Calculated properties

formula & case & theory & remark & result \\
\hline
the reaction HCHO* → CH2* + O* on Mo(110) precovered with 4.5 N(CH3)2 per nm² & 1.12 nm² cell & harmonic transition-state theory on RPBE//rev-vdW-DF2 & the layer rearranges into a higher form than its reference, and a lower one may exist; any barrier to entering the layer is left out & log10(s$_r$) at 300 °C, with s$_r$ the reactive sticking coefficient without blocking by the layer -4.5 \\
transfer of one fluorine atom from RhF$_6$* to the surface, leaving RhF$_5$*, on RhAl(110) (Al/Rh-terminated, 4.0 preadsorbed C$_2$H$_5$/nm²) & supercell area of 1.01 nm² & harmonic transition-state theory on rev-vdW-DF2 & this method missed its lab check on clean surfaces' barriers; the layer rearranges into a higher form than its reference, and a lower one may exist; any barrier to entering the layer is left out; may be too fast, as any rise to the separated fragments isn't counted & log10(s$_r$) at 300 °C, with s$_r$ the reactive sticking coefficient without blocking by the layer 0.0 \\
the reaction CH3CH2I* → C2H5* + I* on Ir(111) precovered with 1.9 hfac per nm² & 1.61 nm² cell, hfac: hexafluoroacetylacetonate & harmonic transition-state theory on rev-vdW-DF2 & this method missed its lab check on clean surfaces' barriers; any barrier to entering the layer is left out; further bonds break past the saddle & log10(s$_r$) at 300 °C, with s$_r$ the reactive sticking coefficient without blocking by the layer 0.0 \\
reaction Rh(acac)(cod)* → Rh(cod)* + acac* on Rh(211) precovered with 11.2 B per nm² & 1.78 nm² cell, acac: acetylacetonate, cod: 1,5-cyclooctadiene & harmonic transition-state theory on r2SCAN+rVV10//rev-vdW-DF2 & the same calculation in rev-vdW-DF2 missed its lab check on clean surfaces' barriers; the slab's lower magnetic state isn't used; may be too fast, as any rise to the separated fragments isn't counted & log10 of the reaction probability per gas-surface collision at 300 °C 0.0 \\
CH$_3$CH(CH$_3$)OH* dissociation to CH$_3$CH(CH$_2$)OH* + H* on PF$_3$/Ru(0001) with 2.9 PF$_3$ species/nm² & supercell area of 1.02 nm² & harmonic transition-state theory on RPBE//rev-vdW-DF2 & any barrier to entering the layer is left out; may be too fast, as any rise to the separated fragments isn't counted & log10(s$_r$) at 300 °C, with s$_r$ the reactive sticking coefficient without blocking by the layer -12.4 \\
the reaction Ti(CH3)Cl3* → Ti(CH2)Cl3* + H* on Al-terminated γ-TiAl(110) precovered with 8.8 Cl per nm² & 1.37 nm² cell & harmonic transition-state theory on r2SCAN+rVV10//rev-vdW-DF2 & the same calculation in rev-vdW-DF2 missed its lab check on clean surfaces' barriers; the layer has a lower arrangement that the search missed; the surface itself rearranges; counts from the reactant's rearranged layer; the search may have missed a lower arrangement of the layer; may include a further rebuilding of the surface; the layer is metastable; the slab's lower magnetic state isn't used; may be too fast, as any rise to the separated fragments isn't counted & log10(s$_r$) at 300 °C, with s$_r$ the reactive sticking coefficient without blocking by the layer -10.8 \\
reaction Ti(N(CH3)2)2Cl2* → Ti(CH3NCH2)(N(CH3)2)Cl2* + H* on Si-terminated C54-TiSi2(111) precovered with 7.3 CH3 per nm² & supercell area of 1.36 nm² & harmonic transition-state theory on rev-vdW-DF2 & this method missed its lab check on clean surfaces' barriers; the layer has a lower arrangement that the search missed; the surface itself rearranges; counts from the reactant's rearranged layer; may include a further rebuilding of the surface; may be too fast, as any rise to the separated fragments isn't counted & log10(s$_r$) at 300 °C, with s$_r$ the reactive sticking coefficient without blocking by the layer -14.4 \\
the reaction Sc(Me-amd)3* → Sc(CH3NC(CH3)NCH2)(Me-amd)2* + H* on Al/Sc-terminated Al3Sc(111) precovered with 10.3 Sc per nm² & 2.03 nm² cell, Me-amd: N,N'-dimethylacetamidinate & harmonic transition-state theory on r2SCAN+rVV10//rev-vdW-DF2 & the same calculation in rev-vdW-DF2 missed its lab check on clean surfaces' barriers; the barrier may be too high, as the path starts above the reactants' lowest state; the surface itself rearranges; may be too fast, as any rise to the separated fragments isn't counted & log10 of the reaction probability per gas-surface collision at 300 °C 0.0 \\
reaction Co(tmeda)Cl2* → CoCl2* + tmeda* on Si-terminated CoSi2(111) precovered with 8.1 H per nm² & 1.49 nm² cell, tmeda: tetramethylethylenediamine & harmonic transition-state theory on RPBE//rev-vdW-DF2 & the layer has a lower arrangement that the search missed; may be too fast, as any rise to the separated fragments isn't counted & log10(s$_r$) at 300 °C, with s$_r$ the reactive sticking coefficient without blocking by the layer -8.5 \\
SiCl$_4$* → SiCl$_3$* + Cl* on Si-terminated tetragonal WSi$_2$(112) with 8.0 Cl/nm² preadsorbed & supercell area of 1.24 nm² & harmonic transition-state theory on r2SCAN+rVV10//rev-vdW-DF2 & the same calculation in rev-vdW-DF2 missed its lab check on clean surfaces' barriers; the layer has a lower arrangement that the search missed; the barrier may be too high, as the path starts above the reactants' lowest state; the surface itself rearranges; the layer rearranges into a higher form than its reference, and a lower one may exist; may include a further rebuilding of the surface; may be too fast, as any rise to the separated fragments isn't counted & log10(s$_r$) at 300 °C, with s$_r$ the reactive sticking coefficient without blocking by the layer -29.7 \\
the reaction SiH2Cl2* → SiH2Cl* + Cl* on Ru/Si-terminated CsCl-type RuSi(110) precovered with 12.3 O per nm² & 0.97 nm² cell & harmonic transition-state theory on RPBE//rev-vdW-DF2 & the layer has a lower arrangement that the search missed; the surface itself rearranges; the layer rearranges into a higher form than its reference, and a lower one may exist; the search may have missed a lower arrangement of the layer; may include a further rebuilding of the surface; only an estimate, as no saddle converged & log10(s$_r$) at 300 °C, with s$_r$ the reactive sticking coefficient without blocking by the layer -30.1 \\
reaction NiCp(NO)* → Ni(Cp)* + NO* on Ni/Si-terminated NiSi(111) precovered with 5.2 Cl per nm² & supercell area of 1.16 nm² & harmonic transition-state theory on RPBE//rev-vdW-DF2 & the layer rearranges into a higher form than its reference, and a lower one may exist; the search may have missed a lower arrangement of the layer; may be too fast, as any rise to the separated fragments isn't counted & log10(s$_r$) at 300 °C, with s$_r$ the reactive sticking coefficient without blocking by the layer -15.0 \\
dissociation of adsorbed TiF$_4$ into TiF$_3$* and F* on Al-terminated Al$_3$Ti(110) bearing 5.7 C$_2$H$_5$ per nm² & supercell area of 1.4 nm² & harmonic transition-state theory on RPBE//rev-vdW-DF2 & the barrier may be too high, as the path starts above the reactants' lowest state; the saddle has no imaginary mode on a rigid slab; the layer rearranges into a higher form than its reference, and a lower one may exist; any barrier to entering the layer is left out; may be too fast, as any rise to the separated fragments isn't counted & log10(s$_r$) at 300 °C, with s$_r$ the reactive sticking coefficient without blocking by the layer -24.9 \\
reaction Pt(CH3)3(Cp)* → Pt(CH3)2(Cp)* + CH3* on Si-terminated PtSi(011) (axes b < a < c) precovered with 17.7 Pt per nm² & supercell area of 1.58 nm² & harmonic transition-state theory on optB88-vdW//rev-vdW-DF2 & the same calculation in rev-vdW-DF2 missed its lab check on clean surfaces' barriers; the barrier may be far too high, as the path may not begin at the reactant's lowest pose; may be too fast, as any rise to the separated fragments isn't counted & log10 of the reaction probability per gas-surface collision at 300 °C 0.0 \\
reaction CoCp2* → Co(Cp)* + (Cp)* on Co/Si-terminated CoSi(100) precovered with 6.4 Cl per nm² & supercell area of 1.56 nm² & harmonic transition-state theory on rev-vdW-DF2 & this method missed its lab check on clean surfaces' barriers; any barrier to entering the layer is left out; DFT didn't follow the whole path; may be too fast, as any rise to the separated fragments isn't counted & log10(s$_r$) at 300 °C, with s$_r$ the reactive sticking coefficient without blocking by the layer -7.6 \\
reaction SiH3N(CH3)2* → N(CH3)2* + SiH3* on Si-terminated IrSi(011) (axes b < a < c) precovered with 5.1 F per nm² & supercell area of 1.57 nm² & harmonic transition-state theory on optB88-vdW//rev-vdW-DF2 & the same calculation in rev-vdW-DF2 missed its lab check on clean surfaces' barriers; the surface itself rearranges; any barrier to entering the layer is left out; only an estimate, as no saddle converged; may be too fast, as any rise to the separated fragments isn't counted & log10(s$_r$) at 300 °C, with s$_r$ the reactive sticking coefficient without blocking by the layer -3.5 \\